First-principles data

With LAK on r2SCAN geometries, we obtain for a Ga atom (bonded to 4 O; 2.43 Å from the defect) at an O vacancy (charge +2; the missing O was bonded to 1 In, 1 Ga and 1 Zn; nearest metals In at 2.2 Å, Ga at 2.4 Å, Zn at 2.7 Å, Zn at 2.8 Å and In at 3.2 Å) in amorphous InGaZnO4 (remark: such values missed their lab check; a learned potential made the glass) a ⁷¹Ga quadrupolar coupling constant C_Q of -20.7 MHz.